Computed values

compound; symmetry; system; lab value; theory; remark; result
Na3TlI4; Cmmm; Te(I) center (next to 5 Na and 1 Tl), 12.5% Te doping; -; DD-r2SCANH; -; "calculated largest eigenvalue gap in the neighborhood of the Fermi level 2.296 eV; calculated occupied-unoccupied gap 1.805 eV; net spin magnetisation per cell 1 Bohr magnetons; maximum spin magnetic moment on a single atom 0.449 Bohr magnetons"
MgHgS2; Cm; Cu(Mg) center (site 2 of 2), sublattice concentration 1/8; -; N12-SX; -; "calculated largest eigenvalue gap in the neighborhood of the Fermi level 1.052 eV; calculated occupied-unoccupied gap 1.052 eV; net spin magnetisation per cell 1 Bohr magnetons; maximum spin magnetic moment on a single atom 0.555 Bohr magnetons"
Ca3V2O8; C2/m; Fe(Ca) center (site 1 of 2), sublattice concentration 1/12; undoped Ca3V2O8 (R3c): optical gap 3.5 eV (fundamental absorption boundary, optical absorption); HSE06; doubtful: the cell's symmetry or starting geometry may have kept it from a lower structure; "calculated largest eigenvalue gap in the neighborhood of the Fermi level 3.075 eV; calculated occupied-unoccupied gap 3.075 eV"
SnPt3S2Se6; -; neutral V(Se) center (site 6 of 6) in a sheet, supercell size: 36 atoms; -; HSE06; doubtful; "calculated largest eigenvalue gap in the neighborhood of the Fermi level 0.830 eV; calculated occupied-unoccupied gap 0.830 eV"